Computed values

## NbWSeTe3 [P3m1, no. 156], +2.25% shear strain between [1-100] and [11-20]
vdW-DF-cx results
near-Fermi-level density of states (DOS, window half-width ≈ 0.4 eV): 0.502 states/eV per atom

## Ni8Fe3Mn [Fmmm, no. 69], +3% shear strain between [001] and [010]
r2SCAN results
near-Fermi-level density of states (DOS, window half-width ≈ 0.4 eV): 0.656 states/eV per atom
spin polarization P close to the Fermi level: -56.31 %
largest on-site spin moment: 3.631 Bohr magnetons
total energy per atom referenced to zero strain: 4.054 meV atom⁻¹
shear component of the stress tensor: 3.861 GPa

## MoBa3N3 [Cmcm, no. 63]
GAM results
near-Fermi-level density of states (DOS, window half-width ≈ 0.4 eV): 0.467 states/eV per atom

## W3ReSe7Te [P3m1, no. 156]
HSE06+D3(BJ) results
near-Fermi-level density of states (DOS, window half-width ≈ 0.4 eV): 0.145 states/eV per atom
VRH shear modulus G: 53.76 GPa
Hill-averaged Young's modulus: 127.7 GPa
elastic constant C11: 205.3 GPa
elastic constant C12: 25.78 GPa
elastic constant C13: 25.87 GPa

## R-phase TiNi [P-3, no. 147], -2% biaxial strain in the (0001) plane
PBEsol results
near-Fermi-level density of states (DOS, window half-width ≈ 0.4 eV): 1.125 states/eV per atom
total energy per atom referenced to zero strain: 5.906 meV atom⁻¹
mean biaxial stress (tension positive): -3.780 GPa

## Rh4La3Ge4 [Immm, no. 71], +1.5% biaxial strain in the (001) plane
r2SCAN results
near-Fermi-level density of states (DOS, window half-width ≈ 0.4 eV): 0.560 states/eV per atom
total energy per atom referenced to zero strain: 4.825 meV atom⁻¹
mean biaxial stress (tension positive): 2.479 GPa

## vanadium pentoxide [Pmma, no. 51]
PBEsol results
near-Fermi-level density of states (DOS, window half-width ≈ 0.4 eV): 0.176 states/eV per atom

## BiIn2IrO8 [Cmmm, no. 65], +0.8% biaxial strain in the (001) plane
vdW-DF2 results
near-Fermi-level density of states (DOS, window half-width ≈ 0.4 eV): 0.262 states/eV per atom
spin polarization P close to the Fermi level: 15.28 %
largest on-site spin moment: 0.818 Bohr magnetons

## Zn4IrMn [C2/m, no. 12]
optB88-vdW results
near-Fermi-level density of states (DOS, window half-width ≈ 0.4 eV): 0.383 states/eV per atom
largest on-site spin moment: 3.353 Bohr magnetons

## Sr3CaAu6Ag2 [F222]
BLYP results
near-Fermi-level density of states (DOS, window half-width ≈ 0.4 eV): 0.354 states/eV per atom

## Ta2CoIrGe2 [Pmc21], +1.2% biaxial strain in the (100) plane
WC results
remark: doubtful: the average over energy may be far from the value at the Fermi level itself, and can even change the other way
near-Fermi-level density of states (DOS, window half-width ≈ 0.4 eV): 0.449 states/eV per atom

## ZnPd2Fe [I4/mmm, no. 139], spins up-down-up-down
r2SCAN results
near-Fermi-level density of states (DOS, window half-width ≈ 0.4 eV): 0.681 states/eV per atom
largest on-site spin moment: 3.303 Bohr magnetons
relative energy ΔE (FM start = 0): 191.9 meV per Fe atom

## AlFe5Ti6 [Immm, no. 71]
MS-PBEl results
near-Fermi-level density of states (DOS, window half-width ≈ 0.4 eV): 0.584 states/eV per atom

## CoFe7B4 [Amm2], at 12 GPa
PBEsol results
near-Fermi-level density of states (DOS, window half-width ≈ 0.4 eV): 0.897 states/eV per atom
spin polarization P close to the Fermi level: -2.61 %
largest on-site spin moment: 1.722 Bohr magnetons

## AlZnMg2 [P21/m, no. 11], P21/m order with 0% unlike pairs
r2SCAN results
near-Fermi-level density of states (DOS, window half-width ≈ 0.4 eV): 0.328 states/eV per atom
energy relative to the Amm2 ordering: 13.05 meV atom⁻¹

## Sn3Pd [Cmce, no. 64], +1% biaxial strain in the (001) plane, other dimensions held
LDA results
near-Fermi-level density of states (DOS, window half-width ≈ 0.4 eV): 0.390 states/eV per atom